{"compound": "second transition state for Si–Ge bond breaking in SiGe wet etching by aqueous F⁻ (cluster model SiH2F-GeH3)", "system": "3 further explicit waters, etchant at 1 mol/L, associative path; at this point: Si-Ge breaks", "method": "B3LYP-D4/C-PCM", "Si-Ge distance (bond to the leaving group) [Å]": 3.090, "magnitude of the imaginary frequency [cm-1]": 69}
{"compound": "intermediate in the aqueous oxidation of the Si-Ge bond of SiH3-GeH3 (a cluster model of SiGe) by H2O2 with HF", "system": "3 further explicit waters, etchant at 1 mol/L, its parts already together, multistep oxidation; at this point: adduct", "method": "B3LYP-D4/C-PCM", "Si-Ge distance (bond to the leaving group) [Å]": 2.515, "Si-O distance (new bond) [Å]": 1.934, "angle between the new bond and the bond to the leaving group [degrees]": 174}
{"compound": "the second intermediate in the aqueous cleavage of the Si-Ge bond of Si(OH)3-Ge(GeH3)3 (a cluster model of SiGe) by OH⁻", "system": "3 further explicit waters, etchant at 1 mol/L, associative path; at this point: with the bond broken and a new group on the center", "method": "B3LYP-D4/C-PCM", "Si-Ge distance (bond to the leaving group) [Å]": 4.291}
{"compound": "intermediate in the aqueous oxidation of the Si-Ge bond of SiH(GeH3)(OH)-GeH3 (a cluster model of SiGe) by H2O2 with HCl", "system": "3 further explicit waters, etchant at 1 mol/L, its parts already together, multistep oxidation; at this point: adduct", "method": "B3LYP-D4/C-PCM", "Si-Ge distance (bond to the leaving group) [Å]": 2.385}
{"compound": "the third transition state in the aqueous oxidation of the Si-Ge bond of SiH(OH)2-GeH3 (a cluster model of SiGe) by H2O2 with HF", "system": "3 further explicit waters, etchant at 1 mol/L, its parts already together, multistep oxidation; at this point: Ge-O forms, Si-Ge breaks, O-O breaks and H transfer", "method": "B3LYP-D4/C-PCM", "Si-Ge distance (bond to the leaving group) [Å]": 2.526, "magnitude of the imaginary frequency [cm-1]": 465}
{"compound": "first saddle point along the reaction coordinate for Si–Ge cleavage by HF2⁻ in water (SiGe modeled as a SiH2(GeH3)-GeH3 cluster)", "system": "4 further explicit waters, etchant at 1 mol/L, associative path; at this point: Si-F forms and 2 H transfers", "method": "B3LYP-D4/C-PCM", "Si-Ge distance (bond to the leaving group) [Å]": 2.458, "magnitude of the imaginary frequency [cm-1]": 148, "Si-F distance (forming bond) [Å]": 2.170, "angle between the forming bond and the bond to the leaving group [degrees]": 177}
{"compound": "SiH2(OH)-GeH3 + H2O + NH3 (aq), TS3 of Si-Ge hydrolysis, SiGe cluster model", "system": "3 further explicit waters, etchant at 1 mol/L, associative path; at this point: H transfer", "method": "B3LYP-D4/C-PCM", "Si-Ge distance (bond to the leaving group) [Å]": 4.089, "magnitude of the imaginary frequency [cm-1]": 1387}
{"compound": "first transition state in the aqueous oxidation of the Si-Ge bond of Si(GeH3)(OH)2-GeH3 (a cluster model of SiGe) by H2O2", "system": "4 further explicit waters, etchant at 1 mol/L, multistep oxidation; at this point: Si-O forms and H transfer", "method": "B3LYP-D4/C-PCM", "Si-Ge distance (bond to the leaving group) [Å]": 2.411, "magnitude of the imaginary frequency [cm-1]": 507, "Si-O distance (forming bond) [Å]": 1.987, "angle between the forming bond and the bond to the leaving group [degrees]": 84}
{"compound": "the second intermediate in the aqueous cleavage of the Si-Ge bond of SiH2(GeH3)-GeH3 (a cluster model of SiGe) by OH⁻", "system": "no further explicit waters, etchant at 1 mol/L, associative path; at this point: with the bond broken and a new group on the center", "method": "B3LYP-D4/C-PCM", "Si-Ge distance (bond to the leaving group) [Å]": 4.134, "Si-O distance (new bond) [Å]": 1.659, "angle between the new bond and the bond to the leaving group [degrees]": 50}
{"compound": "SiH(GeH3)(OH)-GeH3 cluster (model for SiGe) at the second transition state of aqueous Si-Ge bond cleavage by acid hydrolysis with H3O⁺", "system": "3 further explicit waters, etchant at 1 mol/L, direct path with no adduct; at this point: 2 H transfers", "method": "B3LYP-D4/C-PCM", "Si-Ge distance (bond to the leaving group) [Å]": 4.117, "magnitude of the imaginary frequency [cm-1]": 872}